Calculations on ZnCuAl4O8 [F-43m] (under 4 GPa) with mBEEF yield a D(E) averaged from about 0.4 eV below to about 0.4 eV above E_F of 0.222 states/eV per atom, a spin polarization ratio near the Fermi energy of -97.62 % and a largest single-site spin moment (m_max) of 0.654 μ_B.

Calculations on CoPd3Pt3 [R3m] (NM calculation) with PBEsol yield a D(E) averaged from about 0.4 eV below to about 0.4 eV above E_F of 1.772 states/eV per atom.

Calculations on Au6Sn5 [C2/c] ((001) in-plane biaxial strain of +0.75%) with HSE06 yield a D(E) averaged from about 0.4 eV below to about 0.4 eV above E_F of 0.334 states/eV per atom, an E_strained − E_unstrained of 0.122 meV per atom and a mean in-plane stress σ_∥ (positive = tensile) of 0.156 GPa.

With HSE06+D3(BJ), we obtain for ordered TiSe1.5Te0.5 [P-6m2] (uniaxial [0001] strain of +2.4%, laterally clamped) a D(E) averaged from about 0.4 eV below to about 0.4 eV above E_F of 0.280 states/eV per atom.